Calculated properties

Task: estimate the r2SCAN+rVV10 result for Al$_2$NbVTe$_6$ (P-1).
Answer: largest local moment 2.30 Bohr magnetons, spontaneous magnetization 0.00 T and energy advantage of parallel spin alignment over the best alternative arrangement -33 meV per magnetic atom